Computed values

According to r2SCAN+rVV10, monoclinic Ac₃SbSe₃ in C2, no. 5 has a calculated density of 7.97 g cm⁻³, a formation energy with respect to competing phases of -3 meV per atom and a cohesive energy of 5.34 eV atom⁻¹. According to r2SCAN, monoclinic Pd₇Ir₂Ta₃ in C2/m, no. 12 has a calculated density of 15.30 g cm⁻³, a formation energy with respect to competing phases of 67 meV per atom, a cohesive energy of 6.04 eV atom⁻¹ and a DOS at EF of 0.55 per eV per atom. At the r2SCAN level, KNdTi2O6 in Amm2 shows a calculated density of 4.05 g cm⁻³ and a formation energy with respect to competing phases of 62 meV per atom. According to r2SCAN, cubic In₂Ni in Fm3̄m, no. 225 has a calculated density of 8.17 g cm⁻³, a formation energy with respect to competing phases of 11 meV per atom, a cohesive energy of 3.34 eV atom⁻¹ and a DOS at EF of 0.43 per eV per atom. At the BEEF-vdW level, trigonal ScNa₂O₂F in P3̄m1, no. 164 shows a calculated density of 3.19 g cm⁻³. At the r2SCAN level, tetragonal Co₂ThGe₂ in I4/mmm, no. 139 shows a calculated density of 9.86 g cm⁻³, a formation energy with respect to competing phases of -54 meV per atom, a cohesive energy of 5.20 eV atom⁻¹ and a DOS at EF of 0.51 per eV per atom. According to r2SCAN, orthorhombic MnWB in Pnma, no. 62 has a calculated density of 12.99 g cm⁻³, a formation energy with respect to competing phases of 4 meV per atom, a cohesive energy of 6.15 eV atom⁻¹ and a DOS at EF of 0.30 per eV per atom. At the r2SCAN level, tetragonal Ir₂NaAs₂ in I4/mmm, no. 139 shows a calculated density of 9.34 g cm⁻³, a cohesive energy of 4.64 eV atom⁻¹ and a DOS at EF of 0.26 per eV per atom.